We ran r²SCAN on CaCo2B2 [No. 139] and found that its lightness (L*) is 69, its a* (CIELAB colour) is 1, its CIE b* is 15 and its CIELAB chroma C* is 15.

We ran r²SCAN on Hf3NiSi3 [C2/m] and found that its lightness (L*) is 75, its a* (CIELAB colour) is 0.00, its CIE b* is 4 and its CIELAB chroma C* is 4.